Computed values

Crystal	Space group	Method	Remark	Result
NaRuO3	R-3c	DFT-HSE06	not the ground state	calculated energy gap 0.00 eV
Ir2SrP2	I4/mmm	rSCAN	-	DOS within ~0.2 eV of EF 0.378 states/eV per atom
V2Mn3Al	Cmmm	DFT-r2SCAN	doubtful	ΔEf -0.33 eV/atom
BiAs5Se6Te3	P3m1	r²SCAN+D3(BJ)	-	mean atomic volume 25.4 Å³ per atom